DFT (r2SCAN) gives Co7Mg3B2 [R-3m] an electrons per atom (filled shells, Co 3d) of 7.8, a band centre from the Fermi level (filled shells, Co 3d) of -2.70 eV, an electrons per atom (filled shells, B 2p) of 2.9 and a band centre from the Fermi level (filled shells, B 2p) of -4.43 eV.